Compound  Symmetry  Case  Functional  Remark  Result  observed
Ge9Pb  R3m  -  r²SCAN  without LO-TO splitting  highest zone-center phonon frequency 283 cm-1  -
Mg3CdO4  Imm2  -  GGA-PBEsol  -  lowest optical phonon at the zone centre (negative if imaginary) 121.9 cm⁻¹  -
Mn2OSe  I-42d  lattice parameters set to Cd2OSe values  HSE  -  net magnetic moment 2.50 μB/atom  -
Cs2F6PRb  Fm-3m  lattice parameters set to Cs2RbAsF6 values  r²SCAN  without LO-TO splitting  highest zone-center phonon frequency 459 cm-1  -
zeta-diniobium pentoxide  -  -  GGA-PBEsol  -  formation energy -2.71 eV/atom  Nb2O5 (phase not stated): formation enthalpy -1901 kJ/mol (298 K)
Au3Pd  Fmmm  -  GGA-PBEsol  -  density of states within about 0.4 eV of the Fermi level 0.338 states/eV per atom; highest zone-centre vibration of the computed cell 177.6 cm⁻¹  -
MgCdSn2P4  I-4  -  PET-OMat-S (machine-learned potential)  -  lowest optical phonon at the zone centre (negative if imaginary) 70.81 cm⁻¹  -
AuIn2  Fm-3m  +1% equibiaxial strain in (110), other strain components zero  r²SCAN  -  mean distance to the nearest neighbour 2.862 Å; shortest distance from In to its first shell of neighbours 2.862 Å; longest distance from In to its first shell of neighbours 2.870 Å  -
strontium hafnium oxide  R-3c  -  WC  -  volume 13.5 Å³/atom  -
AsNb2P  Pc  -  HSE  -  calculated band gap 0.00 eV  -
AlAuTi  F-43m  -  MACE-MPA-0 (machine-learned potential)  -  formation energy -0.34 eV/atom  -
Heusler GaHfNi2  -  lattice parameters set to TiNi2Ga values  HSEsol  doubtful: the cells may be in different spin or electronic states, so their differences needn't come from the stated change  density of states within about 0.2 eV of the Fermi level 0.439 states/eV per atom  -